Simulation summary

With DD-RSH-CAM + a hydrogenic model with r2SCAN's band mass, we obtain for selenium incorporated on the arsenic sublattice (Se_As) in In3AlAs4 (space group P-43m) (ordered alloy) (remark: spin-orbit coupling matters here, and is left out; this method missed its lab check) a (+1/0) thermodynamic transition level above the valence band edge of 1.15 eV and a (+1/0) thermodynamic transition level below the conduction band edge of 0.00 eV.